PBEsol predicts that SrBa [P63/mmc] (remark: doubtful) has an e-ph resistivity at 300 K (I ∥ ab) of 69.02 μΩ·cm, a phonon-limited resistivity along the c axis at 300 K of 54.53 μΩ·cm and a mean free path of electrons at 300 K of 6.279 nm.